S2 Se2 Sn1 Zr1 [No. 10] was studied in PBE+D3(BJ) (remark: doubtful), where its density of electronic states g(E) within roughly 0.2 eV on either side of the Fermi level equals 0.154 states/eV per atom.